a-GaZnO (Ga:Zn = 2:1), Ga atom (neighbours O at 1.89, 1.90, 1.92 and 2.31 Å; nearest metal Ga at 2.70 Å; 2.25 Å from the defect) with the most spin in its sphere at an O vacancy holding one H (charge 0; as H on metal; the missing O was bonded to 2 Ga and 1 Zn; nearest metals Zn at 1.7 Å, Ga at 1.8 Å, Ga at 2.2 Å, Zn at 3.8 Å and Zn at 3.8 Å)
functional: DFT-r2SCAN
remark: a learned potential made the glass; the structure isn't a minimum in HSE06; it may ionize in a larger cell; this form is never the stable one in HSE06
l = 0 component of the spin population in the atom's PAW augmentation sphere: 0.161 electrons
l = 1 projected spin population in the atom's PAW augmentation sphere: 0.107 electrons
local d spin magnetization in the PAW sphere: 0.001 electrons

C on O's site with added H near the interface of amorphous Al2O3 on β-Ga2O3(-201), interface 1, 0.8 Å deep in β-Ga₂O₃
functional: DFT-HSE06
remark: one site in one model; shallow levels aren't counted; the passivant doesn't stay bonded at the defect; the defect moves or rebonds away from this site; includes a wider rearrangement of the stack
most stable charge state q with Fermi level at the valence-band maximum of β-Ga₂O₃: 7 e
stable charge with the Fermi level at the CBM of β-Ga₂O₃: -1 e

HfO2 (Pca21), Y on Hf's site next to Zr on Hf's site, charge +1, spin 1, about C1 symmetry, nucleus: Hf with 7 O at 2.02 to 2.18 Å, 2.18 Å from the atom with the most spin
functional: r2SCAN on HSE06 geometries
remark: the electron may be partly the host's own
integrated spin magnetization in the atom's Voronoi volume: -0.021 electrons

a-InGaO (In:Ga = 1:2), 10 O atoms (those within 4 Å of the defect) at an O vacancy (charge +2; the missing O was bonded to 1 In and 3 Ga; nearest metals Ga at 1.8 Å, Ga at 2.3 Å, In at 2.8 Å, Ga at 3.2 Å and Ga at 3.5 Å)
functional: DFT-r2SCAN
remark: not checked against measurements; a learned potential made the glass; without the cell's charged background, about 0.2 eV higher per unit of positive charge
average O 1s XPS binding-energy shift (initial-state approximation, referenced to the same atoms without the defect): -0.07 eV

Q³ α-cristobalite SiO₂(101) surface (4.9 SiOH nm⁻²), band of the O-H stretch of hydrogen-bonded OH bonded to Si (one mode per cell) at the reacting site before the step O-Ru(C5H5)* + HCOOH → O-Ru(O2CH)* + CpH (earlier: RuCp2 binds at O-H and loses Cp as CpH), computational cell 1.6 nm² in area
functional: DFT-PBEsol
average interatomic distance in the bonds that stretch: 0.996 Å

reaction Ru(C6H6)(tmm)* → Ru(C6H6)* + tmm* on Ru(0001) precovered with 3.1 tmm per nm², 1.59 nm² cell, tmm: trimethylenemethane
functional: rev-vdW-DF2
remark: this method missed its lab check on clean surfaces' barriers; only an estimate, as no saddle converged
E_TS − E_IS, with the adsorbed reactant as initial state: 6.50 eV
transition-state level on the energy profile, with the gas-phase reactant as zero: 5.97 eV

layered hexagonal polymorph of Al₀.₆₇Sc₀.₃₃N (kept unbuckled) containing 8.33% hafnium in its cation sublattice and 8.33% carbon in its anion sublattice, fully relaxed, single Al₂₈Sc₁₆Hf₄C₄N₄₄ SQS
functional: HSE06 on r2SCAN+rVV10 geometries
remark: not checked against measurements
energy relative to the wurtzite phase: 69.4 meV per formula unit

palladium cluster (n = 5) on a bare TaC(100) substrate, no reaction with the surface
functional: r2SCAN+rVV10
remark: this method missed its lab check
energy of the heaped or upright form relative to the flat-lying form: -0.06 eV

gas-phase oxidative addition Ru(C2H5)Cp(CO) + PH3 → RuH(C2H5)(PH2)Cp(CO)
functional: PW6B95-D3(BJ)//ωB97X-D3(BJ)
remark: the same calculation in ωB97M-V missed its lab check on activation energies
298 K activation enthalpy for the singlet channel measured from the separated-reactant asymptote: 3.1 kJ/mol

CH₂CCHCC(ads) → CH₂CCH(ads) + C2(ads) on η2-phase CuAl(001), Al/Cu-terminated, Miller indices referred to axes b < c < a
functional: r2SCAN+rVV10//rev-vdW-DF2
remark: the same calculation in rev-vdW-DF2 missed its lab check; the surface itself rearranges
E_TS − E_IS, with the adsorbed reactant as initial state: 1.68 eV

diffusion of the pair of substitutional Ag and a vacancy on Si sites along the (112)[1-10] symmetric tilt grain boundary in C11b WSi2
functional: DFT-r2SCAN
remark: not checked against measurements; may depend on the cell's width
barrier height for diffusive migration along [11̄0]: 2.24 eV
lowest-direction migration energy relative to bulk: 1.42 eV
migration barrier in the easiest direction minus the bulk's, plus the segregation energy: -1.03 eV

β-Ga₂O₃, tin dopant on a gallium site neighboring a calcium dopant on a gallium site, charge 0, on the Ga site with 6 O at 1.94 to 2.07 Å, atom: Ca with 6 O at 2.14 to 2.35 Å, part of the defect
functional: HSE06 ΔSCF on r2SCAN geometries
remark: such values missed their lab check, which had only other elements
Ca 2p XPS chemical shift vs. Ca on the Ga site (q = -1): 0.45 eV

Al(CH3)2Cl adsorbed on Al-terminated RuAl(100) precovered with 1.9 chd per nm², 1.61 nm² cell, chd: 1,3-cyclohexadiene
functional: rev-vdW-DF2
net Bader charge of the adsorbate: -0.36 e
adsorption-induced work function change: 0.13 eV
maximum harmonic vibrational wavenumber of the adsorbate: 3009 cm^-1

Pd_6 on clean Si(100)-p(2×2) with buckled dimers, most stable structure located, not reacted with the substrate
functional: HSE06+D3(BJ)//r2SCAN+rVV10
remark: the same calculation in r2SCAN+rVV10 missed its lab check; an atom lies within the surface; includes the cost of raising sunken adatoms to the surface; the intact adatom is only metastable; a larger cell may hold a lower, longer shape; rests on an intact structure that is metastable against reacting with the surface; the flat form isn't level
energy gain per atom on clustering of isolated adatoms (positive if clustering is favourable): 0.08 eV

rock-salt MgO with 1 B for Mg and 1 N for O in 16 formula units, lowest arrangement found, stress-free, space group Cm, pseudocubic axes a ≤ b ≤ c
functional: PBEsol on r2SCAN+rVV10 geometries
remark: not checked against measurements
mean Mg Born charge Z* parallel to a: 1.97 e
avg. Mg Born effective charge (BEC, bb component): 1.97 e
mean magnesium Born dynamical charge along c: 1.97 e
mean B Born charge Z* parallel to a: 2.31 e
avg. B Born effective charge (BEC, bb component): 2.03 e
mean boron Born dynamical charge along c: 2.03 e

HfZrO4 (Pc), vacancy of O next to a vacancy of O, on the O site with 2 Hf + 2 Zr neighbours at a mean 2.19 Å and the O site with 2 Hf + 2 Zr neighbours at a mean 2.19 Å, net spin 0 μB at charge 0 and 1 μB at charge -1, in a metastable form at charge 0
functional: HISS
remark: one charge is never the lowest (negative U)
generalized coordinate change ΔQ, charge states 0/-1: 1.97 amu^½ Å
largest shift in atomic position between the relaxed 0 and -1 charge states: 0.12 Å

gaseous S(NMe2)2, name: bis(dimethylamido)sulfur
functional: ωB97M-V//ωB97X-D3(BJ)
N 2p weight in the hole orbital created by vertical ionization: 77 %
H 1s weight in the hole orbital created by vertical ionization: 18 %
root-mean-square radius of the orbital emptied on vertical ionisation: 2.0 Å

Si₂N₂O, recoil event initiated on the silicon sublattice, sinoite-type lattice with c < b < a, bonded to 3 N, 1 O, 200-atom cell at 0 K, recoil roughly 3° from anti-parallel to one bond, 68° from a bond to a neighbour, 81° from c, its line 1.6 Å off the N atom 0.7 Å ahead, one trajectory, recoil energy 42.8 eV
functional: RPBE on r2SCAN geometries
remark: not checked against measurements
stored energy E_stored of the displacement damage after structural relaxation: 19.40 eV

HfSiO4 (I41/amd), Fe migration by the interstitial mechanism, path: the lowest for long-range travel along one line, charge +3
functional: DFT-HSE06
remark: the supercell may bias an open shell's anisotropy; not checked against measurements
∂E_m/∂ε_biax in the (001) plane, tensile strain positive: -56 meV/%
strain coefficient of the migration energy under uniaxial tension along [100]: -27 meV/%

4H-SiC, chlorine dopant on a carbon site neighboring a boron dopant on a silicon site, global-minimum configuration found for each charge state
functional: DFT-r2SCAN
remark: not checked against measurements
E(+/0) - E_VBM: 2.09 eV
pressure coefficient of the energy separation from the VBM up to the (+1/0) level: 5 meV/GPa
∂(E_CBM − ε(+1/0))/∂P: -3 meV/GPa

bare GaAs(110) surface, recoil ejection of Ga from the surface, Ga held by 3 Ga-As bonds to the surface, 0.66 Å below the outermost atom, knocked at 25° to the outward normal with a random open azimuth, 6.752 eV recoil, single trajectory, 1.35 nm² slab cell, 0 K
functional: r2SCAN molecular dynamics
perpendicular kinetic energy E_⊥ of Ga at 128.36 fs: 1.36 eV
perpendicular kinetic energy E_⊥ of Ga at 154.63 fs: 1.03 eV
perpendicular kinetic energy E_⊥ of Ga at 188.46 fs: 0.83 eV

bare rutile SnO₂(110), ordered monolayer of the phosphonic acid C6H2F5O3P (R-PO(OH)2 → RPO3H* + H*, R = pentafluorophenyl, H* on a surface anion)
functional: optB88-vdW on rev-vdW-DF2 geometries
remark: this kind of calculation missed its lab check; sensitive to the slab's thickness; at one density or more, protons moved, so the layer isn't quite the equation's product
surface coverage that minimizes the energy per molecule (out of 1.86, 2.33 and 3.11): 1.86 molecules/nm²

Cu substituting for Ni at the coincidence interface of Si-terminated NiSi2(111) with N-terminated TiN(111), substituting for Ni 2.4 Å from the interface plane, one solute atom per 0.88 nm², matched at 7:12 surface cells, rotated by 10.9°, TiN strained by -2.8% and -2.8%
functional: DFT-r2SCAN
remark: not checked against measurements; an idealized interface, with no sites tried inside the TiN
solute binding energy relative to a substitutional site in bulk NiSi₂, negative if bound: -0.61 eV

amorphous Al₂O₃ on an amorphous In₃GaZn₂O₈ substrate, interstitial H (charge +1; 6.8 Å into the amorphous In3GaZn2O8 from the interface; nearest its centre are H at 0.0 Å, O at 1.0 Å and O at 1.7 Å) in a stack
functional: PBEsol on HSE06 geometries
remark: atoms' shifts narrowly missed their lab check; one small model of the interface
defect-induced chemical shift of the indium 3d binding energy (initial state, one atom, lower-valued of 2 environments at 2.7 Å from the defect centre): 0.19 eV
change in In 3d binding energy on introducing the defect (initial-state model, single atom, higher in value of 2 kinds of site 2.7 Å from the defect centre): 0.55 eV
defect-induced ΔE_B(O 1s) (initial state, averaged over 2 atoms 2.9 Å from the defect center): 0.24 eV
defect-induced initial-state In 3d core-level shift for one atom 3.0 Å from the defect center: 0.26 eV
defect-induced initial-state O 1s core-level shift for one atom 3.2 Å from the defect center: 0.24 eV
defect-induced initial-state O 1s core-level shift for one atom 3.4 Å from the defect center: 0.18 eV

a-GaZnO (Ga:Zn = 1:2), O atom (bonded to 4 Zn; to 1 Ga and 2 Zn without the defect; 3.64 Å from the defect) at interstitial H (charge -1; as a hydroxyl; nearest metals Ga at 2.4 Å, Ga at 2.5 Å, Zn at 2.8 Å, Ga at 2.8 Å and Zn at 3.3 Å)
functional: DFT-r2SCAN
remark: such values missed their lab check; a learned potential made the glass; it may ionize in a larger cell; metals trap two of the electrons, and in HSE06 such forms are almost never as stable as charge +1; includes a lasting rearrangement of the glass
¹⁷O quadrupole coupling constant (C_Q): 2.93 MHz
electric field gradient asymmetry parameter: 0.61

interstitial Sc in 42% H a-SiC:H, mean of per-cell minimum-energy sites
functional: DFT-r2SCAN
remark: not checked against measurements; the glass is a bond-switching model; charge or spin leaves the guest in some cells; a charge between them is left out, as it didn't stay on the guest; inside a band
E(3+/+) - E_VBM: -0.38 eV

amorphous 2:1:3 indium-gallium-zinc oxide, Zn atom (bonded to 4 O; to 5 O without the defect; 2.28 Å from the defect) at an O vacancy holding two H (charge +2; as one H on metal and a hydroxyl; the missing O was bonded to 3 In and 1 Zn; nearest metals In at 2.0 Å, Zn at 2.3 Å, In at 2.4 Å, In at 2.8 Å and Zn at 2.8 Å)
functional: DFT-r2SCAN
remark: not checked against measurements; a learned potential made the glass; without the cell's charged background, about 0.2 eV higher per unit of positive charge; with the core hole its sign may differ
initial-state contribution to the Zn 1s binding energy shift from the average over Zn atoms in the defect-free film: 0.34 eV
defect-induced initial-state shift in the Zn 1s binding energy of the same atom: 0.54 eV

gaseous GeH(OH)2, name: hydridodihydroxogermanium
functional: binary-encounter-Bethe (BEB) theory on G0W0 levels//ωB97X-D3(BJ)
remark: this method missed its lab check
peak total electron-impact ionisation cross-section: 7.79 Å²

Ti₃AlC(001)/m-HfO₂(001)/Ti₃AlC(001) stack, added B atom (bonded to 2 Al at 2.12 Å, 3 Ti at 2.23 to 2.41 Å and 1 Hf at 2.58 Å; 0.6 Å outside the electrode's outer plane) at interstitial B (0.6 Å outside the electrode's outer plane) in a stack
functional: DFT-r2SCAN
remark: one small model of the interface; the stack's own moments are left out
ground-state QTAIM charge of B: -2.64 e

baddeleyite (ZrO₂), gallium dopant on a zirconium site, charge +1, spin 1, about C1 symmetry, nucleus: Zr with 7 O at 2.06 to 2.27 Å, 3.72 Å from the atom with the most spin
functional: DD-PBE0 on HSE06 geometries
remark: a lower, rearranged state exists; the isotropic part lacks core polarization
⁹¹Zr dipolar hyperfine term T (A∥ = a_iso + 2T): -0.29 MHz

Al-N bond breaking by F⁻(aq) in AlN modeled as an Al(OH)F(H₂O)-NHAl(OH)₂(H₂O) cluster, with 3 extra explicit water molecules and 1 M etchant, route where the new group first attaches to the metal
functional: r2SCAN-D4/SMD//B3LYP-D4
remark: this method missed its lab check; includes the metal's uptake of water; the metal may hold too few waters; forms with a further bridge, which can be much lower, were left out
Gibbs free energy of the reactant complex relative to the separated reactants at 25 °C: -13.8 kJ/mol
Gibbs free energy difference ΔG at 25 °C of transition state 1 (Al-F formation accompanied by H transfer) with respect to the sum of the isolated reactants: -2.3 kJ/mol
Gibbs energy with respect to the infinitely separated reactants of the intermediate with the bond intact and a new group other than water coordinated to the metal at 25 °C: -35.7 kJ/mol
Gibbs energy at 25 °C of the second transition state, where the aluminum–nitrogen bond breaks, referenced to infinitely separated reactants: 8.3 kJ/mol
Gibbs free energy of the product complex relative to the separated reactants at 25 °C: -76.4 kJ/mol

AlN, hafnium dopant on an aluminum site neighboring a carbon dopant on a nitrogen site, charge 0, C3v symmetry, atom: the defect's C, with 3 Al and 1 Hf as neighbours
functional: HSE06 at r2SCAN's lattice
highest single-atom vibrational wavenumber with all other atoms frozen: 772 cm^-1